Simulation summary

r²SCAN+rVV10 gives vacancy-compensated Ge-doped zinc-blende GaN (Ge on 12.5% and vacancies on 4.17% of cation sites) (fully relaxed, single Ga₄₀Ge₆N₄₈ SQS) a mean Bader net atomic charge on gallium of 1.66 e, a mean Bader net atomic charge on germanium of 2.07 e and a mean Bader net atomic charge on nitrogen of -1.64 e.
r²SCAN+rVV10 predicts that Hf₀.₅Zr₀.₅O₂:Ga (Pca2₁, 6.25% cation-site substitution, 1.56% of O sites vacant for charge balance) ((111) film, in-plane biaxial strain +2%, a single quasi-random Hf₁₅Zr₁₅Ga₂O₆₃ configuration) has a mean Bader net atomic charge on gallium of 2.00 e, a mean Bader net atomic charge on hafnium of 2.73 e, a mean Bader net atomic charge on zirconium of 2.69 e and a mean Bader net atomic charge on oxygen of -1.35 e.